Formula  Space group  System  Method  Remark  E_f [eV per atom]
BiLuY  P4/nmm  -  PET-OMAD-S (machine-learned potential)  -  -0.63
PuGe3  Pm-3m  -  DFT (LDA)  not the ground state  -0.48
Zn5MgS6  P3m1  -  WC  doubtful: it includes the strain energy of another functional's geometry  -0.91
NiRh2Ge3  P-3m1  -  DFT-r2SCAN  -  -0.17
ThK4O4  C2/m  -  mBEEF  doubtful: it includes the strain energy of another functional's geometry  -2.25
In2Ni2Cu  P-3m1  -  RPA@r2SCAN  -  -0.08
Cd3Ir4Fe  P4/mmm  -  DFT-r2SCAN  -  0.21
AuRh5  P4/mmm  -  DFT-PBEsol  -  0.07
MgHg2Be2S5  I-4m2  -  DFT-r2SCAN  -  -0.81
Co4N3  I4/mmm  -  RPA@PBEsol  doubtful: it includes the strain energy of another functional's geometry  0.41
TaNb2Se6H3  Cm  Cm order with 33% unlike pairs  rVV10  -  -0.70
V2B  I4/mcm  -  PET-OMAD-S (machine-learned potential)  -  -0.58
In4HgPd  Fd-3m  -  PET-MAD-S 1.6 (machine-learned potential)  -  -0.26
Sr4SiGe3  Cm  -  DFT-PBEsol  -  -0.63
MnBiCu2Se4  I-42m  -  AM05  doubtful: it includes the strain energy of another functional's geometry  -0.20
Al8Ni2Pt3AgIr2  Amm2  -  r2SCAN+rVV10  doubtful: it includes the strain energy of another functional's geometry  -0.78